Formula & Space group & Case & Method & Conduction band minimum below the vacuum level [eV] \\
\hline
GaAlNAs & P3m1 & (11$\bar{2}$0)-oriented surface, 7.2 Å slab & DFT-PBE & 4.5 \\
InAl$_2$NP$_2$ & P3m1 & (11$\bar{2}$0)-oriented surface, 3.7 Å slab & HSEsol & 3.5 \\